Simulation summary

| compound | space group | system | method | remark | axial part b of the tungsten-183 hyperfine interaction (A∥ = a<sub>iso</sub> + 2b) [MHz] |
|---|---|---|---|---|---|
| monoclinic HfO<sub>2</sub> | P2<sub>1</sub>/c | Hf-site Sc neighboring Hf-site W, charge -1, spin 1, about C1 symmetry, nucleus: W with 7 O at 1.99 to 2.21 Å, part of the defect and with the most spin | r²SCAN on HSE06 geometries | transition-metal guests' couplings missed their lab check; the orbital term is left out, and may be large; the isotropic part lacks core polarization; in a test radical the isotropic part was over 25% off the all-electron value | 8.87 |